Simulation summary

Compound	Symmetry	Method	Calculated direct band gap [eV]	Volumetric mass density [g cm⁻³]	Decomposition energy ΔEd (compound minus competing phases) [meV atom⁻¹]
Ge3ReO8	Pmn2_1, #31	DFT-HSE06	1.67	7.57	39